Computed values

Zr5C2N3 in R-3m by PBE -> formation energy -1.45 eV/atom
intermetallic RuCd$_{2}$Al in Pm, fixed NiCd$_{2}$Al cell by PBEsol -> density of states within about 0.2 eV of the Fermi level 0.772 states/eV per atom
intermetallic MoCo$_{2}$Al in P4/mmm by PBEsol -> formation energy -0.15 eV/atom
InAl$_{2}$P$_{2}$As in Imm2 by PBEsol -> bulk modulus 75 GPa
Na6PBi in R-3m, +2.4% biaxial strain in the (0001) plane by PBEsol -> lattice constant a 5.281 Å, lattice constant c 25.12 Å, density 3.103 g/cm³, mean distance to the nearest neighbour 3.050 Å, shortest distance from Na to its first shell of neighbours 2.852 Å, longest distance from Na to its first shell of neighbours 3.834 Å
CdZn$_{3}$S$_{2}$Se$_{2}$ in Cmm2, under biaxial strain of +1.6% in the (100) plane by PBE -> hole mass (harmonic mean over directions) 0.273 m_e, energy relative to the unstrained cell 3.798 meV/atom, mean in-plane stress, positive in tension 1.716 GPa
cubic ZrO$_{2}$ in Fm$\bar{3}$m, P = 3 GPa by GW (G0W0@LDA) -> calculated band gap 5.08 eV [measured: ZrO2 (cubic fluorite, Fm-3m) at ambient pressure: band gap 5.8 eV (indirect)]
trigonal Te in P3121, +1% uniaxial strain along [1-100] by PBE+D3(BJ) -> lowest optical phonon at the zone centre (negative if imaginary) 80.51 cm⁻¹